First-principles data

r2SCAN+rVV10 gives Na6Zn3Si3Se8S4 [I-42m, no. 121] (face: (1 0 6)) a proportion of the equilibrium crystal habit covered by {106} faces of 0.0 %.